DFT results

Task: estimate the PBEsol result for Hf3TiCN3 (Pm-3m).
Answer: bulk elastic modulus 274 GPa

Q: What does PET-OMat-S (machine-learned potential) give for NiIr5 (P-6m2)?
A: The c44 is 76.07 GPa, the Hill-averaged Poisson ratio is 0.330, the longitudinal wave speed cL in a polycrystal is 4.832 km/s, the speed of sound (shear waves, polycrystal) is 2.434 km/s and the Debye temperature from elastic constants is 336.8 K.

Task: estimate the BLYP result for NbVBr6 (I4/mmm).
Answer: E_f -0.88 eV atom⁻¹

Q: What does PET-OMat-S (machine-learned potential) give for Nb4Pt (I4/m)?
A: The volume per atom is 17.7 Å^3/atom.

Task: estimate the PBEsol result for CaSc2SnO6 (R3) (at the lattice parameters of CaY2SnO6).
Answer: calculated lowest direct band-gap energy E_dir 3.081 eV

Q: What does BEEF-vdW give for Zn2SiS4 (Fd-3m)?
A: The maximum zone-centre vibrational frequency of the computational cell is 413.9 cm-1, the Hill-averaged Poisson ratio is 0.339, the longitudinal wave speed cL in a polycrystal is 5.687 km/s, the speed of sound (shear waves, polycrystal) is 2.804 km/s and the Debye temperature from elastic constants is 354.9 K.

Task: estimate the r2SCANh result for CaTiIrIn (F-43m).
Answer: calculated lowest direct band-gap energy E_dir 1.941 eV

Task: estimate the LDA result for BaO (baria) (P63mc) (at the lattice parameters of PbO).
Answer: wavenumber of the lowest-lying optical phonon at the Brillouin zone centre (negative if imaginary) 33.01 cm-1